CsRbC2N2 (Pmm2) by DFT-r2SCAN -> Γ-point frequency of the computational cell's topmost phonon branch 2139 cm-1